{"compound": "amorphous WO3 slab with a surface OH density of 4.1 per nm², modeling the native oxide on tungsten", "system": "reaction Ru(tmm)(CO)3 → Ru(tmm)(CO)2* + CO (Ru(tmm)(CO)3 = tricarbonyl(trimethylenemethane)ruthenium), 1.46 nm² cell", "method": "optB88-vdW//r2SCAN+rVV10", "remark": "not checked against measurements; one patch of a glass that a learned potential made", "E(adsorbed products) − E(separated reactants) [eV]": 0.40, "reaction energy between isolated reactants and isolated products [eV]": 0.56, "gaseous product desorption energy [eV]": 0.15}
{"compound": "unmodified molybdenum (110)", "system": "ordered monolayer of the sulfonic acid C12H26O3S (R-SO3H → RSO3* + ½ H2, R = dodecyl), 3.58 molecules per nm², 1 per cell", "method": "BEEF-vdW on rev-vdW-DF2 geometries", "remark": "not checked against measurements", "grafting energy per molecule from the vapour onto the ungrafted surface (favourable when negative) [eV]": -2.85, "work function of the bare surface [eV]": 4.79}
{"compound": "gaseous SnCl3I⁻", "system": "doublet, anion of: trichloroiodotin", "method": "ωB97X-D3(BJ)", "Hirshfeld atomic charge of Sn [e]": 0.31, "lowest Hirshfeld partial charge on any Cl atom [e]": -0.35, "Hirshfeld charge of the most positive chlorine atom [e]": -0.31, "Hirshfeld atomic charge of I [e]": -0.34, "Hirshfeld ρ_s(Sn)": 0.34, "minimum Hirshfeld atomic spin population ρ_s(Cl)": 0.07}
{"compound": "bare W(110)", "system": "reaction Hf(MeCp)2Me(OMe) → C14H19HfO* + H* (by C-H scission; Hf(MeCp)2Me(OMe) = methoxo(methyl)bis(methylcyclopentadienyl)hafnium) at a full inhibitor layer of pyridine (bound by pyridine → C5H4N* + ½ H2; 4.7 per nm²), less one molecule per cell,, 1.48 nm² cell", "method": "r2SCAN+rVV10", "remark": "the reference layer relaxed to a lower form", "q_Bader of the reacting C atom at the transition state [e]": 0.43, "q_Bader of the reacting H atom at the transition state [e]": -0.28}
{"compound": "otherwise H-saturated Si(110)", "system": "reaction Si2H6(g) → SiH3* + SiH3* (dissociative adsorption) at two bonded surface atoms (bare Si and bare Si), 1.25 nm² cell", "method": "r2SCAN+rVV10", "Si-Si distance at the transition state (a bond that the reaction forms, shorter of two) [Å]": 2.54, "Si-Si distance at the transition state (a bond that the reaction forms, longer of two) [Å]": 2.55, "R(Si-Si) in the transition-state geometry, bond broken [Å]": 2.40, "lower bound on the size of the imaginary frequency along the reaction coordinate at the TS [1/cm]": 158}
{"compound": "gaseous SiFCl2I", "system": "name: dichlorofluoroiodosilane", "method": "ωB97M-V without VV10//ωB97X-D3(BJ)", "remark": "not checked against measurements", "isotropic static electronic polarizability [Å3]": 12.5}
{"compound": "the gas-phase reaction WO2Br2 + SiH4 → WO2HBr + SiH3Br", "method": "PBE0-D3(BJ)", "remark": "not checked against measurements", "reaction enthalpy at 298 K [kJ/mol]": 49.8, "entropy of reaction at 298 K and 1 bar [J/(mol K)]": 26}
{"compound": "tetragonal (P42/nmc) ZrO2 with Be on 3.12% of the cation sites and compensating vacancies on 1.56% of the O sites", "system": "clamped to the polar phase's (111) plane at +2% biaxial strain, in its own lowest orientation, one quasi-random Zr31BeO63 cell", "method": "r2SCAN+rVV10", "remark": "the tetragonal cell is distorted, and is tetragonal only on average", "⟨Z*⟩ of Be [e]": 2.05, "⟨Z*⟩ of Zr [e]": 5.34, "⟨Z*⟩ of O [e]": -2.66}
{"compound": "gaseous Hf(EtCp)(NMe2)", "system": "name: (dimethylamido)(ethylcyclopentadienyl)hafnium", "method": "ωB97M-V//ωB97X-D3(BJ)", "remark": "spin-contaminated", "ground-state multiplicity": 1}
{"compound": "parallel-stacked HfS2 (top)/GaS (bottom) bilayer in the AbbA CaB configuration", "system": "sites lettered from the bottom, anions in capitals, strained to a common lattice", "method": "rev-vdW-DF2 with spin-orbit coupling", "remark": "not checked against measurements", "calculated electronic band gap [eV]": 0.9}
{"compound": "hydroxylated α-Al2O3(0001), with 15.3 bridging OH per nm²", "system": "intact adsorbed AlMe, coverage 0.73 per nm²", "method": "r2SCAN on r2SCAN+rVV10 geometries", "remark": "at best metastable, as a reacted form is lower; a bond of the surface opens", "adsorption-induced vacuum level shift ΔE_vac (relative to the surface without adsorbate) [eV]": 1.38}
{"compound": "O(ads) on Rh(111) with 1.9 C5H4Et(ads) per nm² already present", "system": "1.57 nm² cell", "method": "rev-vdW-DF2", "sum of net atomic Bader charges over the adsorbate [e]": -0.79, "ΔΦ (after minus before adsorption) [eV]": 0.08, "maximum harmonic vibrational wavenumber of the adsorbate [1/cm]": 481}
{"compound": "intermediate in the aqueous cleavage of the Si-H bond of SiH(GeH3)F-H (a cluster model of SiGe) by HF", "system": "3 further explicit waters, etchant at 1 mol/L, associative path; at this point: adduct", "method": "B3LYP-D4/C-PCM", "internuclear distance of the scissile Si–H bond to the leaving group [Å]": 1.485}
{"compound": "the reaction Al(CH3)3* + RhCl3* → Al(CH3)3Cl* + RhCl2* on Al/Rh-terminated RhAl(110)", "method": "optB88-vdW//rev-vdW-DF2", "remark": "this method puts whole depositions too far uphill; a pose with a barely broken bond is lower", "ΔE of reaction with adsorbates at infinite separation [eV]": -0.43}
{"compound": "amorphous In2O3 (a-In2O3)", "system": "O atom (bonded to 4 In; 3.06 Å from the defect) at interstitial H (charge +1; as a hydroxyl; nearest metals In at 2.5 Å, In at 2.6 Å, In at 2.7 Å, In at 2.8 Å and In at 3.0 Å)", "method": "r2SCAN", "remark": "not checked against measurements; a learned potential made the glass; without the cell's charged background, about 0.2 eV higher per unit of positive charge; with the core hole its sign may differ", "initial-state contribution to the O 1s binding energy shift from the average over O atoms in the defect-free film [eV]": 0.05, "ΔE_B(O 1s, initial state) with respect to the same site in the defect-free cell [eV]": -0.03}
{"compound": "HfZrO4", "space_group": "Pc", "system": "interstitial N, polar orthorhombic phase, Hf and Zr in alternate (001) planes, charge -2, spin 1/2, about C1 symmetry, nucleus: Hf with 8 O at 2.06 to 2.34 Å, 4.07 Å from the atom with the most spin", "method": "PBEsol on HSE06 geometries", "remark": "this charge is never the stable one", "Voronoi spin population of the atom [electrons]": 0.025}
{"compound": "beta-Si3N4 (0001) surface bearing 6.0 NH2 and 6.0 NH per nm²", "system": "etch step (*N)2(*NH)Si(NH2) + HBr(g) → (*N)2(*NH)SiBr + NH3(g) (HBr replacing NH2), 1.50 nm² cell", "method": "RPBE//r2SCAN+rVV10", "remark": "not checked against measurements", "ΔE (separated reactants → separated products) [eV]": -0.41, "ΔE from separated reactants to adsorbed products, prior to desorption [eV]": -0.44, "energy change on desorption of the gaseous product [eV]": 0.02}
{"compound": "the gas-phase dissociative ionization e⁻ + RhCp(C2H4)2 → Rh(C2H4)2⁺ + Cp + 2 e⁻", "method": "B2GP-PLYP-D3(BJ)//ωB97X-D3(BJ)", "remark": "not checked against measurements; a ground state's spin is unsure", "thermochemical reaction threshold ΔE(0 K) [eV]": 10.67}
{"compound": "HfO2(-111) (monoclinic, hydroxylated, 2.3 terminal OH nm⁻² + 2.3 bridging OH nm⁻²)", "system": "W atom (in F5W; bonded to 5 F, and to 2 O of the surface) of the adsorbed product of the step O-H* + WF6 → O-WF5* + HF, coverage 0.76 per nm²", "method": "HSE06 ΔSCF on r2SCAN+rVV10 geometries", "remark": "its lab check passed, but had no case like this; its calibration, in a metal, may not carry over; the product may have lower forms; less sure, as electrons probably drifted into a level that the hole pulls down; functionals disagree widely; less sure for a transition metal in a compound", "binding energy E_b of the tungsten 4f7/2 level with respect to the vacuum level of the surface without adsorbates (calibrated to one measured line) [eV]": 42.32}
{"compound": "gas-phase reaction AlH2(CH3CH(CH3)O) → AlH2 + CH3CH(CH3)O", "method": "PBE0-D3(BJ)", "remark": "not checked against measurements", "reaction enthalpy at 298 K [kJ/mol]": 459.4, "entropy of reaction at 298 K and 1 bar [J/(mol K)]": 163}
{"compound": "the gas-phase ion-pair formation e⁻ + GeMeCl → GeCl⁺ + CH3⁻ + e⁻", "method": "ωB97M-V//ωB97X-D3(BJ)", "remark": "not checked against measurements", "thermochemical reaction threshold ΔE(0 K) [eV]": 9.97}
{"compound": "the aqueous half-reaction [MoOF4(HF)] + e⁻ ⇌ [MoF5(OH)]⁻", "method": "ωB97M-V/C-PCM//B3LYP-D4 with no outer waters and a literature proton hydration energy", "remark": "the same calculation in ωB97M-V/SMD missed its lab check", "standard reduction potential on the SHE scale [V]": 1.16}
{"compound": "a-InGaZnO4 cooled at a rate of 3 × 10¹² K/s", "system": "O atom (bonded to 1 In and 2 Ga; to 2 In and 2 Ga without the defect; 1.80 Å from the defect) at interstitial H (charge -1; as a hydroxyl; nearest metals Ga at 2.4 Å, Ga at 2.4 Å, In at 2.6 Å, In at 2.7 Å and In at 2.9 Å)", "method": "HSE06 on r2SCAN geometries", "remark": "such values missed their lab check; a learned potential made the glass; metals trap two of the electrons, and in HSE06 such forms are almost never as stable as charge +1", "¹⁷O C_Q [MHz]": 3.50}
{"compound": "gas-phase reaction P(OEt)3 → PH(OEt)2 + MeCHO", "method": "r2SCAN-D4//PBE0-D3(BJ)", "remark": "not checked against measurements", "one-step enthalpic barrier at 298 K [kJ/mol]": 233.8}
{"compound": "gas-phase reaction cyclo[C(CH(CH3)2)CH2CH2C(CH3)CHCH] → cyclo[C(CH3)CH2CH2C(CHCH3)CHCH] + CH3", "method": "r2SCAN-D4//PBE0-D3(BJ)", "reaction enthalpy at 298 K [kJ/mol]": 236.1}
{"compound": "P21/c monoclinic phase of HfO2 with Si dopants occupying 6.25% of cation sites", "system": "stress-free, one quasi-random Hf30Si2O64 cell", "method": "r2SCAN+rVV10", "mean net Bader charge of Si [e]": 3.29, "mean net Bader charge of Hf [e]": 2.72, "mean net Bader charge of O [e]": -1.38}
{"compound": "reaction Ru(cod)* → Ru* + cod* on Ru(0001)", "system": "cod: 1,5-cyclooctadiene", "method": "harmonic transition-state theory on optB88-vdW//rev-vdW-DF2", "remark": "the same calculation in rev-vdW-DF2 missed its lab check on barriers; DFT didn't follow the whole path", "base-10 logarithm of the forward reaction rate constant in s⁻¹ at 200 °C": -1.7, "base-10 logarithm of the forward reaction rate constant in s⁻¹ at 300 °C": 0.8, "base-10 logarithm of the forward reaction rate constant in s⁻¹ at 400 °C": 2.6, "300 °C reverse rate constant per site at unit coverages, log10(k/s⁻¹)": 1.9}
{"compound": "lanthanum and molybdenum co-doped HfO2, antipolar orthorhombic phase (Pbca), at 6.25% and 3.12% of cation sites, respectively", "system": "stress-free, one quasi-random Hf29La2MoO64 cell", "method": "r2SCAN", "remark": "not checked against measurements", "total energy relative to the ferroelectric orthorhombic phase (Pca21) [meV per formula unit]": -13.6}
{"compound": "HCl adsorbed on monolayer MoS2 (freestanding)", "system": "coverage 0.72 per nm², intact", "method": "r2SCAN+rVV10", "substrate deformation energy E_def,sub [eV]": 0.00, "deformation energy of the adsorbate [eV]": 0.00, "interaction energy of the deformed adsorbate and surface [eV]": -0.16, "nonlocal correlation contribution to the adsorption energy (dispersion) [eV]": -0.09, "ΔZPE of adsorption [eV]": 0.02, "maximum harmonic frequency of the adsorbate [1/cm]": 2816}
{"compound": "the intermediate in the aqueous cleavage of the Hf-O bond of Hf(OH)3-OHf(OH)3 (a cluster model of HfO2) by NH3", "system": "3 further explicit waters, etchant at 1 mol/L, a path on which the metal first binds the new group; at this point: with the bond whole and a new group other than water on the metal", "method": "ωB97M-V/SMD//B3LYP-D4", "Wiberg index of the scissile Hf–O bond to the leaving group": 0.43, "intrinsic atomic orbital partial charge on the central hafnium atom [e]": 1.70, "IAO charge on the leaving O [e]": -0.82, "new-bond Hf–N Wiberg index": 0.33}
{"compound": "amorphous SiO2 with 4.1 F per nm²", "system": "Mo(CO)6 adsorbed, 1.45 nm² cell", "method": "optB88-vdW//r2SCAN+rVV10", "remark": "not checked against measurements; one patch of a glass that a learned potential made; the slab has a lower form", "non-dissociative adsorption energy (negative if bound) [eV]": -0.83}
{"compound": "nickel disilicide (NiSi2)", "space_group": "Fm-3m", "system": "fluorite-type structure", "method": "r2SCAN", "Bader charge of Ni (on the site beside 8 Si) [e]": -1.02, "Bader charge of Si (on the site beside 4 Ni and 6 Si) [e]": 0.51}